Compound & Symmetry & Case & Theory & Remark & γ$_{surf}$ [J m-2] & experiment \\
\hline
Sb$_{2}$SeTe$_{2}$ & C2/m, No. 12 & (010) surface plane, thickness t = 8.4 Å & PBEsol & - & 0.37 & - \\
RuRh & R$\bar{3}$m, No. 166 & (11$\bar{2}$0) surface plane, thickness t = 6.7 Å & PBE & - & 2.65 & - \\
Mg$_{5}$ZnO$_{6}$ & C2/m, No. 12 & (100) surface plane, thickness t = 19.0 Å & RPBE & doubtful: it includes the strain energy of another functional's geometry & 0.74 & - \\
GeSnO$_{4}$ & Cmmm, No. 65 & (010) surface plane, thickness t = 9.8 Å & PBEsol & - & 1.19 & - \\
ω-titanium & - & (10$\bar{1}$0) surface plane, thickness t = 18.5 Å & SevenNet-l3i5 (machine-learned potential) & - & 1.63 & Ti (phase not stated): mean surface energy 1.69 J/m² (at the melting point) \\
GaAlNAs & P3m1, No. 156 & (11$\bar{2}$0) surface plane, thickness t = 3.6 Å & PBE & doubtful: it includes the strain energy of another functional's geometry & 0.17 & - \\
Nb$_{2}$CSb MAX phase & - & (11$\bar{2}$0) surface plane, thickness t = 5.0 Å & PBEsol & - & 2.06 & - \\
H$_{4}$NF & P6$_{3}$mc, No. 186 & (10$\bar{1}$0) surface plane, thickness t = 7.5 Å & LDA & - & 0.25 & - \\
Ga$_{4}$AlSb$_{5}$ & Imm2, No. 44 & (100) surface plane, thickness t = 6.5 Å & LDA & - & 0.69 & - \\
tetragonal scheelite BiVO4 & I41/a & (001) surface, 11.6 Å film & PBE+U & doubtful: it includes the strain energy of another functional's geometry & 0.31 & - \\
Nb$_{2}$WMo$_{3}$ & Cmm2, No. 35 & (010) surface plane, thickness t = 4.5 Å & PET-OMat-S (machine-learned potential) & - & 2.56 & - \\
TaNbWC$_{3}$ & Imm2, No. 44 & (010) surface plane, thickness t = 6.7 Å & WC & doubtful: it includes the strain energy of another functional's geometry & 1.78 & - \\
corundum-type gallia & - & (0001) surface plane, thickness t = 9.0 Å & AM05 & doubtful: it includes the strain energy of another functional's geometry & 1.12 & - \\
MoTa2CN2(010) surface & No. 38 & 13.6 Å thick film & r²SCAN & - & 3.54 & - \\
TiMoN & I$\bar{4}$m2, No. 119 & (100) surface plane, thickness t = 4.2 Å & MACE-MPA-0 (machine-learned potential) & - & 1.92 & - \\
Rh$_{2}$Sn & Pnma, No. 62 & (010) surface plane, thickness t = 8.4 Å & revPBE & doubtful: it includes the strain energy of another functional's geometry & 1.31 & - \\
Sr$_{2}$TiNbO$_{6}$ & I4/m, No. 87 & (100) surface plane, thickness t = 5.6 Å & SevenNet-l3i5 (machine-learned potential) & - & 0.77 & - \\
AgIn & P$\bar{6}$m2, No. 187 & (11$\bar{2}$0) surface plane, thickness t = 6.5 Å & r²SCAN & doubtful: it includes the strain energy of another functional's geometry & 0.51 & - \\
CuS2 & Pa-3 & (001) surface, 5.8 Å film & r2SCAN+D4 & doubtful: it includes the strain energy of another functional's geometry & 0.48 & - \\
TiAsTe & Immm, No. 71 & (100) surface plane, thickness t = 5.3 Å & PET-OMAD-S (machine-learned potential) & - & 1.01 & - \\
Cu4Al3 & R-3m & (11-20) surface, 5.4 Å film & PBEsol & - & 1.37 & - \\
cubic KBH4 & F-43m & (110) surface, 9.5 Å film & PET-MAD-S 1.6 (machine-learned potential) & - & 0.29 & - \\
SrB6 & Pm-3m & (110) surface, 14.8 Å film & r²SCAN & - & 3.04 & - \\
InAl$_{2}$P$_{2}$As & P3m1, No. 156 & (11$\bar{2}$0) surface plane, thickness t = 4.0 Å & PET-MAD-S 1.6 (machine-learned potential) & - & 0.67 & - \\